Q: What does PET-MAD-S 1.6 (machine-learned potential) give for Mg2In in I4/mmm?
A: The lowest zone-center optical phonon frequency (negative if imaginary) is 109.5 cm^-1.

Q: What does r2SCAN meta-GGA give for zinc-blende AlP (ε_biax = -1.5% in the (111) plane)?
A: The lowest zone-center optical phonon frequency (negative if imaginary) is 447.7 cm^-1, the direction-averaged optical dielectric constant is 7.317, the Tr(κL)/3 at 300 K is 108.5 W/m-K, the lattice thermal conductivity perpendicular to the c axis at 300 K is 108.2 W/m-K, the phonon thermal conductivity along the c-axis at 300 K is 109.0 W/m-K and the average lattice thermal conductivity of the isotopically pure crystal at 300 K is 108.5 W/m-K.
Experimentally, unstrained AlP (cubic, F-43m) has an electronic permittivity of 7.4 and a thermal conductivity of 92 W/(m K). Experimentally, unstrained AlP (zincblende, F-43m) has a thermal conductivity of 0.9 W/(cm K).

Q: What does rev-vdW-DF2 give for trigonal CaAl2Ge2 in P-3m1, No. 164?
A: The lowest zone-center optical phonon frequency (negative if imaginary) is 82.08 cm^-1.

Task: estimate the CHGNet 0.3.0 (machine-learned potential) result for tetragonal BaNi2P2 in I4/mmm, No. 139 (at 1.5 GPa).
Answer: lowest zone-center optical phonon frequency (negative if imaginary) 86.22 cm^-1

Q: What does PET-OMAD-S (machine-learned potential) give for Al2GaB2P5 in Cm (+4.5% uniaxial strain along [010])?
A: The lowest zone-center optical phonon frequency (negative if imaginary) is 102.9 cm^-1.

Task: estimate the HSE06 hybrid DFT result for tetragonal Bi2O2Te in I4/mmm, No. 139 (+1.6% biaxial strain parallel to (001), zero out-of-plane strain).
Answer: lowest zone-center optical phonon frequency (negative if imaginary) -41.68 cm^-1

Q: What does HSE06 hybrid DFT give for rhombohedral BiFeO3 (ε_[0001] = -1.5%, uniaxial)?
A: The lowest zone-center optical phonon frequency (negative if imaginary) is 78.89 cm^-1.

Task: estimate the r2SCAN meta-GGA result for beta-cristobalite SiO2 in I-42d, No. 122 (ε_biax = +4.5% in the (110) plane).
Answer: lowest zone-center optical phonon frequency (negative if imaginary) 100.5 cm^-1

Task: estimate the PET-MAD-S 1.6 (machine-learned potential) result for tetragonal TaRu3Al2 in P4/mmm, No. 123.
Answer: lowest zone-center optical phonon frequency (negative if imaginary) 100.4 cm^-1

Q: What does DFT (PBEsol) give for Cs3K2AgSb2 in R-3m (-4.5% biaxial strain in the (0001) plane)?
A: The lowest zone-center optical phonon frequency (negative if imaginary) is 43.03 cm^-1.

Task: estimate the DFT (PBEsol) result for orthorhombic Sc2Se3 in Pnma, No. 62.
Answer: lowest zone-center optical phonon frequency (negative if imaginary) 46.58 cm^-1

Q: What does HSE06 hybrid DFT give for trigonal NaLiBe2Sb2 in P-3m1, No. 164 (ε_[11-20] = +1.2%, uniaxial)?
A: The lowest zone-center optical phonon frequency (negative if imaginary) is 55.17 cm^-1.